* Li32Hf16AsN31 in P3m1: DFT-HSE06 computed electronic band gap 2.48 eV
* ilmenite-type MgSnO3 in R-3: HSE06+D3 total magnetic moment per atom 0.00 Bohr magnetons per atom
* AgZn3GaS5 in P1: DFT-r2SCAN shear modulus μ 29 GPa, E-modulus 78 GPa
* KMgBi in Pnma: DFT-r2SCAN heat of formation -0.57 eV per atom